First-principles data

orthorhombic In$_{2}$SnGeGa$_{2}$Se$_{6}$ in Amm2, #38 / hybrid DFT (HSE06) / enthalpy of formation: -0.34 eV atom⁻¹
triclinic C$_{28}$H$_{24}$N$_{2}$O$_{4}$S$_{4}$ in P$\bar{1}$, #2 / rVV10 (remark: doubtful: the cell isn't fully relaxed) / enthalpy of formation: -0.20 eV atom⁻¹
tetragonal V$_{2}$Sr$_{3}$Se$_{7}$ in I4/mmm, #139 / DFT (PBEsol) / atomic volume: 24.5 A^3/atom
orthorhombic Al$_{6}$Ru$_{2}$Nb in Fmmm, #69 / DFT (PBEsol) / a: 4.518 Å / lattice constant b: 8.578 Å / c-axis lattice parameter: 13.59 Å / crystal density: 5.763 g/cc / average nearest-neighbour interatomic distance: 2.602 Å